m-ZrO2, O_i-Nb_Zr, charge -2, spin 1/2, about C1 symmetry, nucleus: Zr with 7 O at 2.05 to 2.38 Å, 3.42 Å from the atom with the most spin / HSE06 hybrid DFT (remark: not checked against measurements) / ⁹¹Zr nuclear quadrupole coupling constant (NQCC) -32.4 MHz / asymmetry of the EFG tensor 0.55
HfZrO4 (Pc), Sr_Hf center, polar orthorhombic phase, Hf and Zr in alternate (001) planes, charge -1, spin 1/2, about C1 symmetry, nucleus: Zr with 7 O at 2.01 to 2.35 Å, 2.1 Å from the atom with the most spin / HSE06 hybrid DFT (remark: this charge is never the stable one) / ⁹¹Zr nuclear quadrupole coupling constant (NQCC) -13.8 MHz / asymmetry of the EFG tensor 0.86 / atomic spin population (Voronoi partitioning) -0.013 electrons / s-orbital spin population in the atom's PAW sphere -0.003 electrons / N_p↑ − N_p↓ in the atom's PAW sphere -0.001 electrons / N_d↑ − N_d↓ in the atom's PAW sphere -0.010 electrons
HfO2 (Pca21), N on O's site next to Zr on Hf's site, charge 0, spin 1/2, on the O site with 3 Hf at a mean 2.10 Å, about C1 symmetry, nucleus: Zr with 6 O at 2.04 to 2.24 Å and 1 N at 2.19 Å, part of the defect, 2.19 Å from the atom with the most spin / HSE06 hybrid DFT (remark: the electron may be partly the host's own; the sign means little, as η is near 1) / ⁹¹Zr nuclear quadrupole coupling constant (NQCC) -28.5 MHz / asymmetry of the EFG tensor 0.99